{"formula": "Ti4AlGe7", "sg": "#119", "xc": "r2SCAN meta-GGA", "shear modulus [GPa]": 88, "Young's modulus [GPa]": 212}
{"formula": "Sr3MgGeN4", "sg": "Pnna", "xc": "HSE06 hybrid DFT", "computed least direct gap [eV]": 2.58, "computed band gap with spin-orbit coupling [eV]": 2.58}
{"formula": "Cd3ZnTe4", "sg": "#215", "xc": "the study of doping limits (r2SCAN+rVV10, against HSE06's band edges)", "n-type doping limit below the conduction-band bottom [eV]": -0.09, "p-type doping limit above the valence-band top [eV]": -0.34}
{"formula": "Bi2W2O9", "sg": "#60", "xc": "r2SCAN meta-GGA", "formation energy [eV per atom]": -1.99}
{"formula": "Cu2InBS4", "sg": "#82", "xc": "r2SCAN meta-GGA", "volume [Å³ per atom]": 17.5}
{"formula": "V4O7", "sg": "P-1", "case": "ion: H, by: interstitial, directions: 3", "xc": "a search for hops corrected in HSE06 (with a learned potential, which alone relaxed some or all structures)", "migration barrier for interstitial H in all three directions, by HSE06 [eV]": 1.444}
{"formula": "calcium ferrite-type magnesium aluminum oxide", "xc": "HSE06 hybrid DFT", "computed least direct gap [eV]": 7.14}
{"formula": "Nb3MoO8", "sg": "#8", "xc": "r2SCAN+U+rVV10", "density [g/cm³]": 5.05, "energy above competing phases [meV/atom]": 120}
{"formula": "TiS2 (titanium(IV) sulfide)", "sg": "#166", "xc": "r2SCAN+rVV10", "density [g/cm³]": 2.93, "energy above competing phases [meV/atom]": 27, "cohesive energy [eV/atom]": 5.16, "experimental value": "TiS2 (P-3m1): cohesive energy 4.94 eV per atom (heats of formation); TiS2 (hexagonal, P-3m1): density 3.22 g/cm³"}
{"formula": "(001)-oriented Ba3In2O6 surface", "sg": "#139", "xc": "r2SCAN meta-GGA", "surface energy [J/m²]": 0.67}
{"formula": "Tm2MgGe2", "sg": "P4/mbm", "xc": "r2SCAN meta-GGA", "volume [Å³ per atom]": 21.3}
{"formula": "V2C", "sg": "P-3m1", "xc": "r2SCAN meta-GGA", "elongation of the equilibrium shape": 1, "flatness of the equilibrium shape": 1.04, "share of the equilibrium shape on its main form of face [%]": 63, "mean surface energy of the equilibrium shape [J/m²]": 2.82, "formation energy of a 5 nm particle [eV per atom]": -0.307, "sphericity of the equilibrium shape": 0.90}
{"formula": "Ga4GeSb2Te", "sg": "#121", "xc": "HSE06+D3", "computed least direct gap [eV]": 1.07, "computed band gap with spin-orbit coupling [eV]": 0.74, "density [g/cm³]": 5.63, "energy above competing phases [meV/atom]": 7}
{"formula": "Sm2ErGa2", "sg": "#127", "xc": "r2SCAN meta-GGA", "formation energy [eV per atom]": -0.62}
{"formula": "Ti7TaC8", "sg": "Fm-3m", "case": "neutral C vacancy", "xc": "r2SCAN with the RPA's correction", "energy of a vacancy of the most electronegative element with the RPA's correction [eV]": 0.59}
{"formula": "Sc2TiN3", "sg": "#139", "xc": "r2SCAN+rVV10", "volume [Å³ per atom]": 10.6}